Task: estimate the dielectric-dependent r2SCAN hybrid on r2SCAN geometries result for the perfect screw dislocation in GaSb (space group F-43m) (Burgers vector 1/2⟨110⟩, line along ⟨110⟩, lowest core structure found, dipole array with cores 21 Å apart) (remark: the same calculation in HSE06 missed its lab check).
Answer: highest occupied level relative to the bulk VBM (bulk band gap 0.7 eV) 0.10 eV and lowest empty electronic level referenced to the bulk Ev (Eg,bulk = 0.7 eV) 0.57 eV

Q: What does HSE06 on r2SCAN geometries give for the Frank partial at the edge of a vacancy-type faulted loop in GaP (space group F-43m) (Burgers vector 1/3⟨111⟩, line along ⟨110⟩, fault plane (111), lowest core structure found, dipole array with cores 17 Å apart) (remark: this method missed its lab check)?
A: The highest occupied level relative to the bulk VBM, over both cores (bulk band gap 2.23 eV) is 0.27 eV and the lowest unoccupied level relative to the bulk VBM (over both cores, bulk band gap 2.23 eV) is 1.75 eV.